Sc3CoSb2 in #62 by r²SCAN => equilibrium crystal shape (ECS) elongation 1.07, Wulff shape flatness 1.008, surface area fraction of the dominant form on the equilibrium crystal shape 26 %, Wulff-shape surface energy Σγ_hkl A_hkl/ΣA_hkl 1.04 J/m², formation energy ΔEf for a 5 nm crystallite -0.628 eV atom⁻¹, Wulff crystal sphericity 0.94
Y5In2O2 in Imma by r²SCAN (remark: with most of the surface rearranged) => equilibrium crystal shape (ECS) elongation 1.06, Wulff shape flatness 1.031, surface area fraction of the dominant form on the equilibrium crystal shape 36 %, Wulff-shape surface energy Σγ_hkl A_hkl/ΣA_hkl 0.96 J/m², formation energy ΔEf for a 5 nm crystallite -1.504 eV atom⁻¹, Wulff crystal sphericity 0.95
ScTcGe2 in #71 by r²SCAN => equilibrium crystal shape (ECS) elongation 1.1, Wulff shape flatness 1.101, surface area fraction of the dominant form on the equilibrium crystal shape 16 %, Wulff-shape surface energy Σγ_hkl A_hkl/ΣA_hkl 1.66 J/m², formation energy ΔEf for a 5 nm crystallite -0.393 eV atom⁻¹, Wulff crystal sphericity 0.96
Na2Au3Zn in R-3m by r2SCAN+rVV10 => equilibrium crystal shape (ECS) elongation 1, Wulff shape flatness 1.08, surface area fraction of the dominant form on the equilibrium crystal shape 23 %, Wulff-shape surface energy Σγ_hkl A_hkl/ΣA_hkl 0.90 J/m², formation energy ΔEf for a 5 nm crystallite -0.215 eV atom⁻¹, Wulff crystal sphericity 0.96